First-principles data

Crystal, Space group, System, Theory, Remark, Static εr
Li₄Sr₃SnGeN₆, "Cm, no. 8", -, PBEsol, -, 25.0
SrHgO₂, "P6₃/mmc, no. 194", -, r2SCAN+D3(BJ)-ATM, -, 6.8
Cu₂GaBTe₄, "I4̄, no. 82", -, r²SCAN, doubtful, 12.6
2H-YCuO₂, -, -0.5% biaxial strain in the (0001) plane, r²SCAN, -, 10.2